DFT results

Calculations on Ca2 In9 Sc1 in I4/mmm with SevenNet-l3i5 (machine-learned potential) yield a V/N of 25 A^3/atom.